DFT-PBEsol run on InSnBi (F-43m), (110) surface, 7.8 Å film finished: density of states within about 0.2 eV of the Fermi level = 0.339 states/eV per atom